Computed values

At the r2SCAN+rVV10, quasi-harmonic to first order level, Tl7Bi5 in No. 8 shows a thermal pressure coefficient at 300 K by r2SCAN of 2.03 MPa/K, a mean Grüneisen parameter at 300 K by r2SCAN of 1.52 and a mean linear thermal expansion at 300 K by r2SCAN of 21.5 10⁻⁶/K.